According to DFT-LDA, Li5TiNAs2 [P4/mmm] has a volume of 13.0 Å3/atom. At the DFT (PBE) level, Sn2GeSiSe8 [Cmm2] shows a volume of 26.9 Å3/atom. At the DFT (PBE) level, monoclinic HfZr2TiN4 (hafnium zirconium titanium nitride) [P2/m, monoclinic] shows a volume of 11.4 Å3/atom. According to DFT (PBEsol), trigonal GaAlBN3 [P3m1, trigonal] (P = 4 GPa) has a theoretical band gap of 2.85 eV. At the DFT (PBEsol) level, trigonal Al5GaN6 (aluminum gallium nitride) [P31m, trigonal] (uniaxial [0001] strain of -4.5%) shows a static k value of 8.9. According to vdW-DF, Hf2S2SeTe [Pm] has a near-Fermi-level density of states (DOS, window half-width ≈ 0.4 eV) of 0.299 states/eV per atom. According to optB88-vdW, orthorhombic ordered MoS0.5Te1.5 [Imm2, orthorhombic] ((010)-plane biaxial strain: -1%) has a theoretical band gap of 0.46 eV. At the DFT (PBEsol) level, AuAgCd2 [Fm-3m] (on the lattice of AuAgZn2) shows a lowest zone-centre optic mode frequency (negative when imaginary) of 144.4 cm⁻¹.